First-principles data

Crystal, Symmetry, System, Functional, Remark, Result
NiPt3Si4, P2_1/m, interstitial H atom, r2SCAN, -, single-atom hydrogen binding energy in the host -1.23 eV; ΔV_rel(H_i) 4.1 Å^3; change in total cell magnetisation on addition of one hydrogen atom 0.00 μB
CaHf2N3, P-3m1, (10-12) surface, r2SCAN, -, electron work function 1.8 eV
GaVO4, I-4, -, r2SCAN, -, V/N 19 Å³ per atom
HfAu2, I4/mmm, (110) surface, r2SCAN, "on (110), with the saddle 0.77 eV below the gas", r2SCAN H2O(g) dissociative chemisorption barrier 0.00 eV
AgPS, Pnma, interstitial Cl atom, "r2SCAN, against HSE06's band edges", -, donor level below the CBM 0.40 eV; acceptor transition level relative to the valence band maximum 0.49 eV; ionisation energy of the defect's deepest level with respect to the closer band edge 0.40 eV
TaRh4Zn3, P4/mmm, interstitial H atom, r2SCAN, -, single-atom hydrogen binding energy in the host -0.55 eV; ΔV_rel(H_i) 3.4 Å^3; change in total cell magnetisation on addition of one hydrogen atom 0.00 μB
Mg32Si15Sb, Im-3m, -, r2SCANh, -, ρ 2.14 g cm⁻³; decomposition energy ΔE_d (compound minus competing phases) 9 meV atom⁻¹
BaZnOTe, Cmcm, -, HSE06, -, calculated direct gap E_g^dir 2.55 eV; calculated E_g (with SOC) 2.21 eV
Pu5Ru2Pt, I4/mcm, -, r2SCAN, -, net spin moment 0.0 μB/atom
AgBi3Ta12O36, P1, -, r2SCAN, -, calculated bandgap 0.4 eV
Gd5MgAl4, P4/mmm, -, r2SCAN, -, modulus of elasticity in shear 28 GPa; E-modulus 73 GPa
NaSmTe2, R-3m, -, r2SCAN, -, bulk elastic modulus 31 GPa
Ba2SnO4, P4/mmm, "ion: O, by: vacancy, directions: 3", "r2SCAN (on a learned potential's structures, which DFT didn't relax again where its forces were small, with any size correction from that potential's own relaxations)", -, oxygen vacancy migration energy for three-dimensional diffusion 1.42 eV
Ca2Al2Ge3, C2/m, -, r2SCAN, -, E_form of the lowest-energy stoichiometric antisite pair 1.33 eV
4H-zinc sulphide, P6_3mc, (21-30) surface, r2SCAN, -, surface energy 0.6 J m-2
Cd2SeS, P3m1, -, r2SCAN, -, V/N 27 Å³ per atom